DFT results

With r²SCAN, we obtain for the (10-10) surface of MgLa3Al2 in P-3m1 (9.3 Å film) a γ_surf of 0.9 J m⁻².
Calculations on the (100) surface of Cd4HgSSe4 in Imm2 (4.3 Å film) with HISS (remark: doubtful: it includes the strain energy of another functional's geometry) yield a γ_surf of 0.3 J m⁻².
With rigid-ion Morse (force field), we obtain for the (100) surface of Mg1 O4 Zn3 in I4/mmm (d_slab = 4.3 Å) a γ_surf of 1.0 J m⁻².
Calculations on the (010) surface of Mn1 P2 Rb2 S6 in P2_1/c (d_slab = 18.3 Å) with MACE-MPA-0 (machine-learned potential) yield a γ_surf of 0.1 J m⁻².
Calculations on the (110) surface of NbMo2Pt in Ama2 (10.2 Å film) with HSE (remark: doubtful: it includes the strain energy of another functional's geometry) yield a γ_surf of 2.8 J m⁻².
With PET-OMat-S (machine-learned potential), we obtain for the (10-10) surface of IrCo in P-3m1 (6.9 Å film) a γ_surf of 2.3 J m⁻².
Calculations on the (11-20) surface of C1 N2 V1 W2 in P-6m2 (d_slab = 5.7 Å) with r²SCAN yield a γ_surf of 3.3 J m⁻².
Calculations on the (100) surface of B2 Co1 Ir1 Sr1 in I-4m2 (d_slab = 7.5 Å) with GGA-PBEsol yield a γ_surf of 2.1 J m⁻².
Calculations on the (11-20) surface of Ni2 Rh1 Te6 in P-31m (d_slab = 10.1 Å) with r²SCAN yield a γ_surf of 0.6 J m⁻².
Calculations on the (110) surface of Mg1 Pd2 Sb1 in Fm-3m (d_slab = 4.6 Å) with r²SCAN yield a γ_surf of 0.8 J m⁻².
Calculations on the (110) surface of Ca1 Pt1 Zn3 in Cmcm (d_slab = 5.1 Å) with SOGGA (remark: doubtful: it includes the strain energy of another functional's geometry) yield a γ_surf of 1.1 J m⁻².
Calculations on the (110) surface of Mo2 Rh1 Ta3 in P4/mmm (d_slab = 9.1 Å) with MACE-MPA-0 (machine-learned potential) yield a γ_surf of 2.5 J m⁻².
Calculations on the (11-20) surface of Ge1 Ni3 Si1 in P-6m2 (d_slab = 9.5 Å) with vdW-DF (remark: doubtful: it includes the strain energy of another functional's geometry) yield a γ_surf of 1.4 J m⁻².
With SevenNet-0 (machine-learned potential), we obtain for the (100) surface of Ag2 Ca1 Se4 Si1 in I222 (d_slab = 3.5 Å) a γ_surf of 0.2 J m⁻².
Calculations on the (010) surface of Mn1 P1 Zr1 in Pnma (d_slab = 3.6 Å) with r²SCAN (remark: doubtful) yield a γ_surf of 2.0 J m⁻².
With HSE, we obtain for the (100) surface of Al1 B1 Cu2 Se4 in I-4 (d_slab = 5.4 Å) (remark: doubtful: the cells may differ in a second way, such as a distortion that only some of them made, so their differences needn't come from the stated change) a γ_surf of 0.7 J m⁻².
With optPBE-vdW, we obtain for the (11-20) surface of delta-Pd2Al3 in P-3m1 (d_slab = 8.4 Å) a γ_surf of 1.4 J m⁻².
Calculations on the (110) surface of marshite (copper(I) iodide) (d_slab = 10.5 Å) with GGA-PBEsol yield a γ_surf of 0.2 J m⁻².
Calculations on the (11-20) surface of Bi2 La1 Y1 in R-3m (d_slab = 4.5 Å) with LDA (remark: doubtful: it includes the strain energy of another functional's geometry) yield a γ_surf of 0.9 J m⁻².
With r²SCAN, we obtain for the (11-20) surface of MgBeSe2 in P3m1 (7.8 Å film) a γ_surf of 0.3 J m⁻².
Calculations on the (110) surface of Pt2Ni8Ga in C2/m (6.9 Å film) with HISS (remark: doubtful: it includes the strain energy of another functional's geometry) yield a γ_surf of 1.5 J m⁻².
Calculations on the (100) surface of B2 Co2 Hf1 in I4/mmm (d_slab = 6.8 Å) with SevenNet-0 (machine-learned potential) yield a γ_surf of 2.6 J m⁻².
With optB88-vdW, we obtain for the (100) surface of lithium orthoniobate in I4/mmm (d_slab = 8.2 Å) (remark: doubtful: it includes the strain energy of another functional's geometry) a γ_surf of 0.6 J m⁻².
Calculations on the (110) surface of rhodium dioxide in Pa-3 (d_slab = 3.4 Å) with mBEEF (remark: doubtful: it includes the strain energy of another functional's geometry) yield a γ_surf of 1.4 J m⁻².